{"formula": "monoclinic Rb6H4ClF", "sg": "C2/m", "xc": "r2SCAN+D3(BJ)", "electron band mass [m_0]": 0.53}
{"formula": "C22F14", "sg": "P21/c", "case": "-1% biaxial strain in the (010) plane", "xc": "rVV10", "electron band mass [m_0]": 2.27}
{"formula": "triclinic C7H7ClN2O", "sg": "P-1", "xc": "rVV10", "remark": "doubtful", "electron band mass [m_0]": 2.77}
{"formula": "C10H8I2N2Pt", "sg": "C2/c", "case": "at 4 GPa", "xc": "rVV10", "remark": "doubtful", "electron band mass [m_0]": 2.59}
{"formula": "monoclinic C4H3N3", "sg": "Pc", "case": "+4.5% strain along [001], no Poisson relaxation", "xc": "r2SCAN+D3(BJ)-ATM", "electron band mass [m_0]": 3.63}
{"formula": "SrCa2WN4", "sg": "Pmn21", "xc": "r²SCAN", "electron band mass [m_0]": 0.80}
{"formula": "rhombohedral Cd6S5Te", "sg": "R3", "xc": "r²SCAN", "electron band mass [m_0]": 0.14}
{"formula": "trigonal La2STeH2", "sg": "P-3m1", "case": "+1% strain applied along the [1-100] axis", "xc": "PBEsol+D3(BJ)", "electron band mass [m_0]": 0.35}